Computed values

With transition-state theory on optB88-vdW//r2SCAN+rVV10 (no better than guessing on published processes), we obtain for the initial uptake of tricarbonyl(2,3-dimethylbutadiene)ruthenium after the inhibitor aniline (100 Pa; a full layer wherever it stays) on clean TiN(100) versus NH$_{2}$/NH-terminated amorphous Si$_{3}$N$_{4}$ (4.3 and 4.3 nm⁻², respectively) (precursor pressure of 10 Pa) (remark: r2SCAN+rVV10 missed its lab check on sticking probabilities; first steps on ideal surfaces, not a film's selectivity; one patch of a glass that a learned potential made; the slab has a lower form; this approach missed its lab check on selectivity; uptake on TiN(100) is rough) a log10 of the uptake rate on TiN(100) over that on Si$_{3}$N$_{4}$ at 150 °C of -33.7, a log10 of the uptake rate on TiN(100) over that on Si$_{3}$N$_{4}$ at 250 °C of -27.7 and a log10 of the uptake rate on TiN(100) over that on Si$_{3}$N$_{4}$ at 350 °C of -23.7.